Simulation summary

* Cu at the Σ9 (221)[1-10] symmetric tilt grain boundary in fcc Ir, one solute atom per 0.89 nm²: RPBE (remark: the same calculation in r2SCAN missed its lab check) lowest segregation energy, referenced to a substitutional site in bulk Ir (negative values favour segregation) -0.21 eV